Simulation summary

With Tersoff (force field), we obtain for ordered Ge0.25Si0.75 (space group Cm, monoclinic) a volume per atom of 21 Å3/atom. Calculations on BaSrHfTiO6 (space group F-43m, cubic) (at a pressure of 5 GPa) with DFT (PBEsol) yield a volume per atom of 13 Å3/atom. Calculations on CaPbTi2O6 (space group Imm2, orthorhombic) with DFT (PBE) yield a volume per atom of 12 Å3/atom. Calculations on CsVSi2O6 (space group Pmn21, orthorhombic) with PBE+U yield a volume per atom of 16 Å3/atom.